Cs1 Lu1 S2 in R-3m, No. 166 / r2SCAN+rVV10 / mean phonon frequency (Cs): 68 cm-1 / mean phonon frequency (Lu): 103 cm-1 / mean phonon frequency (S): 227 cm-1
ordered AgIn₀.₅Al₀.₅Te₂ in I-4, No. 82 / r2SCAN and r2SCAN+rVV10 (remark: signs depend on the cell's orientation) / electrons' part of the Pockels coefficient (r41): 5.13 pm/V / electrons' part of the Pockels coefficient (r63): 5.14 pm/V / electrons' part of the Pockels coefficient (r13): 1.35 pm/V / electrons' part of the Pockels coefficient (r51): 1.35 pm/V